DFT results

## Co at the Σ3 (111)[1-10] symmetric tilt grain boundary in bcc W, most stable site, one solute atom per 0.70 nm²
r²SCAN results
smallest Co-W spacing around the Co solute: 2.25 Å
atoms-in-molecules (AIM) charge of the Co solute atom: -0.69 e
Hirshfeld magnetic moment on the Co solute atom: 0.00 μB
Voronoi volume of the Co solute: 13.2 Å3